First-principles data

We ran HSE06@PBE on a two-dimensional structure of ZrSeS and found that its calculated smallest direct gap is 2.426 eV.

When Al (I4/mmm starting geometry) is calculated with PET-OMat-S (machine-learned potential), the bulk modulus is 76 GPa. Measurements on it find a bulk modulus of 72.2 GPa (isothermal).

We ran DFT (PBE) on LaMnZn2 (P4/mmm, tetragonal) and found that its density of states within about 0.2 eV of the Fermi level is 0.751 states/eV per atom, its mean Fermi velocity is 3.864 10⁵ m/s, its spin polarisation near the Fermi level is -14.06 % and its largest spin moment on one atom is 3.420 μB.

We ran DFT (PBEsol) on Ti2CrC2N (I4mm, tetragonal) and found that its density of states within about 0.2 eV of the Fermi level is 0.546 states/eV per atom, its spin polarisation near the Fermi level is 25.11 % and its largest spin moment on one atom is 1.301 μB.

When ordered In0.5Ga0.5P (P3m1, trigonal) (uniaxially strained by -1% along [0001]) is calculated with DFT (PBEsol), the energy relative to the unstrained cell is 1.124 meV/atom and the uniaxial stress, positive in tension is -1.440 GPa.

We ran GLLB-SC on In2AlP2As (Imm2) (-3% uniaxial strain along [010], other dimensions held) and found that its hole mass (harmonic mean over directions) is 0.265 m_e.

When TiHf3C3N (R3m, rhombohedral) ((0001) biaxial strain, ε = -0.5%) is calculated with MACE-MPA-0 (machine-learned potential), the volume is 11.8 Å³ per atom.

We ran DFT (PBEsol) on CoNi2Pd (P2/m, monoclinic) and found that its net magnetic moment is 0.89 μB per atom.

We ran PET-OMAD-S (machine-learned potential) on ordered Sn0.2Si0.3Ge0.5 (R3m, rhombohedral) and found that its formation energy is 0.07 eV per atom.

We ran r2SCAN meta-GGA on Sn2GeAl5 (P3m1, trigonal) and found that its density of states within about 0.2 eV of the Fermi level is 0.376 states/eV per atom.

We ran DFT (PBEsol) on VAlO3 (R32, rhombohedral) (under uniaxial strain of +3% in the [11-20] direction, other dimensions fixed) and found that its mean distance to the nearest neighbour is 1.930 Å, its shortest distance from V to its first shell of neighbours is 1.967 Å and its longest distance from V to its first shell of neighbours is 2.088 Å.

When Ga5AlN5Sb (Cm, monoclinic) is calculated with DFT (PBE) (remark: doubtful), the density of states within about 0.4 eV of the Fermi level is 0.112 states/eV per atom.

We ran DFT (PBE) on Ge2BiSb3Te8 (Cm, monoclinic) (under 1.5 GPa) and found that its longest distance from Bi to its first shell of neighbours is 3.283 Å and its change in volume is -3.835 %.

When orthorhombic NiGe (-3% biaxial strain parallel to (010), zero out-of-plane strain) is calculated with DFT (PBE) (remark: doubtful), the energy relative to the unstrained cell is 24.14 meV/atom.

When TaVS5 (I4mm) (on the lattice of TaNbS5) is calculated with r2SCAN meta-GGA, the density of states within about 0.2 eV of the Fermi level is 0.617 states/eV per atom.

When Cd2AsCl (R-3m, rhombohedral) is calculated with DFT (PBE), the volume is 24.6 Å³ per atom.

We ran DFT (PBEsol) on a two-dimensional structure of LuNbS6 (in-plane uniaxial ε = +3%, ⊥ shortest lattice translation) and found that its lattice constant a is 3.428 Å, its lattice constant b is 5.195 Å, its mean distance to the nearest neighbour is 2.305 Å, its height between the outermost atoms is 6.073 Å, its shortest distance from Nb to its first shell of neighbours is 2.484 Å and its longest distance from Nb to its first shell of neighbours is 2.696 Å.

When WCrSe4 (P-6m2, hexagonal) is calculated with DFT-LDA, the mean electron effective mass is 1.34 electron masses.

When rock-salt NaI is calculated with DFT-LDA, the calculated band gap is 3.86 eV. In experiments on it, the band gap is 5.9 eV.

When cubic LaAlO3 (Pm-3m) (at 3 GPa) is calculated with PBEsol+D3, the calculated band gap is 3.46 eV. Measurements on LaAlO3 (amorphous) at ambient pressure find a band gap of 5.6 eV.

We ran SevenNet-0 (machine-learned potential) on Li2VFeS4 (C2/m, monoclinic) and found that its formation energy is -0.89 eV per atom.

When ordered Zr0.25Ti0.75O2 (Cmmm, orthorhombic) (under +4.5% shear between [100] and [010]) is calculated with RPBE, the mean electron effective mass is 1.04 electron masses.

When ZnS (P6_3mc, hexagonal) (P63mc configuration 1 prior to optimization) is calculated with HSE06@PBE, the calculated smallest direct gap is 3.319 eV. In the lab, ZnS (sphalerite, F-43m) shows a band gap of 3.6 eV (at Γ).

We ran DFT (PBE) on NiAs-type MnSb (in the ferromagnetic phase) and found that its net magnetic moment is 1.58 μB per atom. In experiments on MnSb (NiAs type, P63/mmc), the saturation moment per atom is 1.75 μB (extrapolated to 0 K).

When LiNbO3-type InFeO3 (R3c, rhombohedral) (+2% biaxial strain parallel to (11-20), zero out-of-plane strain) is calculated with SevenNet-l3i5 (machine-learned potential) (remark: not the ground state), the energy relative to the unstrained cell is 9.937 meV/atom and the mean in-plane stress, positive in tension is 6.463 GPa.

We ran DFT (PBEsol) on ordered Sn0.2Si0.8C (I-4m2, tetragonal) and found that its formation energy is 0.00 eV per atom.

We ran DFT (PBEsol) on NbP (P-6m2, hexagonal) and found that its resistivity times mean free path, ρλ (along c) is 32.56 10⁻¹⁶ Ω m².

When TaNBr (P-3m1, trigonal) is calculated with PBE+D3(BJ), the volume is 17.3 Å³ per atom.

We ran PET-OMat-S (machine-learned potential) on ordered Cd0.75Hg0.25S (Cmmm, orthorhombic) and found that its volume is 21.6 Å³ per atom.

When MgAlCH (P4/mmm) (-0.75% uniaxial strain along [110]) is calculated with RPBE, the volume is 10.3 Å³ per atom.

When KO3Cl (Pnma, orthorhombic) is calculated with DFT (PBE), the mean electron effective mass is 3.37 electron masses.

When BaSrRu2O6 (Amm2, orthorhombic) is calculated with MACE-MPA-0 (machine-learned potential), the bulk modulus is 144 GPa.